First-principles data

optB88-vdW predicts that CSe2 (Pa-3) has a volume of 29.7 A^3/atom. PBEsol gives cubic UCo4Sn (F-43m) (+1.5% uniaxial strain along [111]) a volume of 13.5 A^3/atom.